Computed values

PET-OMat-S (machine-learned potential) predicts that Cu3Ni in Pm-3m has a bulk modulus of 157 GPa.
GGA-PBEsol predicts that V(N)^{×} (next to 3 Al and 1 Ga) in monoclinic ScGaAl2N4 in Pm, #6 (supercell of 32 atoms) has a mean radial displacement of the defect's first coordination shell (positive outward) of 0.030 angstrom and a maximum displacement of a host atom from its unrelaxed position of 0.200 angstrom.
GGA-PBE gives orthorhombic Cd2SnO4(0 1 0) (film thickness 5.1 Å) an ionisation energy of 5.6 eV.
PBE+D3 gives a neutral Se-on-Sb antisite (site 2 of 3) in BiSb3SeTe5 in Cm (30-atom cell, from the pure elements) (remark: doubtful: it includes the strain energy of another functional's geometry) a ΔE_f of 1.2 eV.
GGA-PBEsol gives Sn(Sb) (site 2 of 2) in beta-Sb2Te3 (1 out of 12) (remark: doubtful: the k-mesh, or the interpolation on it, may be too coarse) a lattice parameter a of 7.616 angstrom, a cell parameter along the b axis of 21.98 angstrom and a length of lattice vector c of 4.443 angstrom.
GGA-PBEsol gives V(Na)^{×} (6-fold site) in monoclinic Na3AlP2 in C2/c, #15 (supercell of 24 atoms) a maximum displacement of a host atom from its unrelaxed position of 0.445 angstrom.
GGA-PBEsol gives PtBi2 in I4/mmm a lattice parameter a of 3.392 angstrom and a length of lattice vector c of 12.66 angstrom.
LDA gives oP10-FeB4(0 1 0) (film thickness 10.6 Å) an electron work function of 6.0 eV.
SevenNet-l3i5 (machine-learned potential) predicts that In2GaTe2Se in P3m1 has a bulk modulus of 43 GPa.
GGA-PBE gives Ta(As)^{×} in tetragonal TaAs in I4_1md, #109 (36-atom host supercell, As-rich regime) (remark: doubtful: it includes the strain energy of another functional's geometry) a ΔE_f of 5.3 eV.
PBE+D3(BJ) gives a sheet of monoclinic NaNbCl6 in P2_1/c, #14 (1-layer slab) a calculated band-gap energy of 2.3 eV.
EAM (force field) predicts that monoclinic Fe2CoNi(0 1 0) in Cm, #8 (film thickness 6.3 Å) has a surface energy σ of 1.9 J m-2.